Calculated properties

Calculations on the Cr_{Ru} defect in Al3Ru2 (I4/mmm) (sublattice concentration 1/10) with LDA (remark: doubtful: it includes the strain energy of another functional's geometry) yield a ΔE_sub of 1.87 eV.